Calculated properties

Task: estimate the HSE result for FrYSe2 in R-3m (under uniaxial strain of -0.8% in the [11-20] direction).
Answer: calculated band gap 2.62 eV